We ran r²SCAN on the Tl_Hg defect in Cu2HgGeSe2Te2 [C2] (1/4 substitution) and found that its substitutional energy is 0.31 eV. We ran LDA on the In_Zn defect in Cd2Zn2S3Se [Amm2] (1/8 substitution) (remark: doubtful: it includes the strain energy of another functional's geometry) and found that its substitutional energy is 1.22 eV. When the Ta_Nb defect in wolframite-type ScNbO4 (1/4 substitution) is calculated with r²SCAN (remark: doubtful), the substitutional energy is -0.71 eV. When the Sb_Cd defect (site 1 of 2) in CdHgSSe [Pm] (1/8 substitution) is calculated with r²SCAN, the substitutional energy is 2.57 eV. We ran r²SCAN on the Cu_Mg defect (10-fold site) in Mg5YPt [Cmcm] (1/30 substitution) and found that its substitutional energy is 0.44 eV. When the Te_Sb defect (site 2 of 3) in In4Ga3Sb7 [R3] (1/14 substitution) is calculated with PET-MAD-S 1.6 (machine-learned potential), the substitutional energy is -0.21 eV. We ran HSE06 on the B_Si defect (next to 1 Ge and 3 Si) in Ge2Si3 [I41] (1/24 substitution) (remark: doubtful: it includes the strain energy of another functional's geometry) and found that its substitutional energy is 1.12 eV. We ran PET-OMat-S (machine-learned potential) on the Si_N defect (next to 3 Mg, 1 Ti and 2 Zr) in Mg2ZrTiN4 [P2/m] (1/16 substitution) and found that its substitutional energy is 6.59 eV. When Tl substituting for In in InSnBi [F-43m] (1 in 8) is calculated with SG4 (remark: doubtful: it includes the strain energy of another functional's geometry), the substitutional energy is -0.11 eV. We ran r2SCAN+rVV10 on the Ni_Al defect in Ta3Al2C [P4132] (1/16 substitution) (remark: doubtful) and found that its substitutional energy is -0.49 eV. We ran SOGGA11 on the Zr_W defect (site 1 of 2) in TiTaW2Co12 [Amm2] (1/4 substitution) (remark: doubtful: it includes the strain energy of another functional's geometry) and found that its substitutional energy is -0.56 eV. When the N_C defect (site 3 of 5) in Nb2Si3C5 [P3m1] (1/20 substitution) is calculated with BEEF-vdW, the substitutional energy is -1.66 eV. When the Hf_Ti defect (site 2 of 2) in Ti3NiS6 [P-31c] (1/12 substitution) is calculated with r2SCAN+SOC (remark: doubtful: it includes the strain energy of another functional's geometry), the substitutional energy is -0.37 eV. We ran PET-OMat-S (machine-learned potential) on the Sn_In defect in Au5InGe [P4/mmm] (1/4 substitution) and found that its substitutional energy is 0.21 eV. We ran SevenNet-l3i5 (machine-learned potential) on the Zr_Hf defect in ScHfPd4Ga2 [P-6m2] (1/4 substitution) and found that its substitutional energy is -0.06 eV. We ran TM on Se substituting for Bi in RbMgBi [P4/nmm] (1 in 8) and found that its substitutional energy is -0.75 eV. When the Sn_Ir defect in Ca5Ir3O12 [P-62m] (1/6 substitution) is calculated with PET-OMAD-S (machine-learned potential), the substitutional energy is -2.31 eV. When the Ge_Ag defect (site 2 of 2) in Ag3PSe4 [Pmn21] (1/12 substitution) is calculated with HSE06 (remark: doubtful: it includes the strain energy of another functional's geometry), the substitutional energy is 1.42 eV. When substitutional vanadium on the aluminum site (site 2 of 2) in D022 TiAl3 (1/27 substitution) is calculated with r2SCAN+SOC (remark: doubtful: it includes the strain energy of another functional's geometry), the substitutional energy is 1.21 eV. When the Lu_Y defect in Y2ScGa2 [P4/mbm] (1/12 substitution) is calculated with r²SCAN, the substitutional energy is 0.15 eV. We ran r²SCAN on I substituting for Te (site 2 of 2) in Ge7S3Se2Te2 [P1] (1 in 4) (remark: doubtful: it includes the strain energy of another functional's geometry) and found that its substitutional energy is 0.97 eV. When the C_N defect (site 3 of 4) in Y3Sc3In2N8 [R-3m] (1/24 substitution) is calculated with r²SCAN, the substitutional energy is 3.48 eV. When the Au_Co defect in LaCo [R-3m] (1/14 substitution) is calculated with PBEsol, the substitutional energy is -0.51 eV. When the Cu_Ta defect in anti-CdI2-type Ta2C (1/18 substitution) is calculated with PBEsol, the substitutional energy is 3.26 eV.